Q: What does r2SCAN+U give for NiAlW2O8 (P1)?
A: The Pugh's ratio B/G is 2.14, the P-wave velocity VP is 6.54 km s⁻¹, the sound velocity vT (shear mode) is 3.51 km s⁻¹, the average speed of sound is 3.92 km s⁻¹, the T_Debye is 536 K and the κ_min is 1.6 W/m·K.

Q: What does DFT (r2SCAN) give for V3C (Pmmn) (remark: metallic, and in good metals electrons carry most of the heat)?
A: The Pugh's ratio B/G is 2.00, the P-wave velocity VP is 7.85 km s⁻¹, the sound velocity vT (shear mode) is 4.30 km s⁻¹, the average speed of sound is 4.79 km s⁻¹, the T_Debye is 632 K and the κ_min is 1.8 W/m·K.

Q: What does DFT (r2SCAN) give for langasite-type La3Ga5HfO14?
A: The Pugh's ratio B/G is 2.79, the P-wave velocity VP is 5.64 km s⁻¹, the sound velocity vT (shear mode) is 2.78 km s⁻¹, the average speed of sound is 3.12 km s⁻¹, the T_Debye is 391 K and the κ_min is 1.1 W/m·K.

Task: estimate the DFT (r2SCAN) result for SrLa2In3 (P4/mmm) (remark: metallic, and in good metals electrons carry most of the heat).
Answer: Pugh's ratio B/G 2.08, P-wave velocity VP 3.35 km s⁻¹, sound velocity vT (shear mode) 1.82 km s⁻¹, average speed of sound 2.03 km s⁻¹, T_Debye 190 K and κ_min 0.39 W/m·K